C at the Σ19 (116)[1-10] symmetric tilt grain boundary in bcc Mo (interstitial, 1.63 solute atoms per nm²) was studied in PBEsol + Landauer transport (remark: the same calculation in r2SCAN missed its lab check on pure metals' clean boundaries; may not be converged), where its specific resistance added to the clean boundary's equals -0.088 fΩ m², its specific resistance equals 0.732 fΩ m², its mean electron reflection probability equals 48.2 % and its Landauer conductance per area equals 0.6588 ×10¹⁵ S/m². Within HSE06, a vacancy of N next to interstitial H in beta-Si3N4 (space group P63/m) (charge -1, spin 1/2, on the N site with 3 Si at a mean 1.74 Å, about C1 symmetry, nucleus: Si with 4 N at 1.73 to 1.74 Å, 3.08 Å from the atom with the most spin) (remark: this charge is never the stable one; the isotropic part lacks core polarization) is found to have a principal ²⁹Si hyperfine value (smallest in size) of -45.8 MHz, a principal ²⁹Si hyperfine value (middle in size) of -46.0 MHz and a principal ²⁹Si hyperfine value (largest in size) of -54.7 MHz.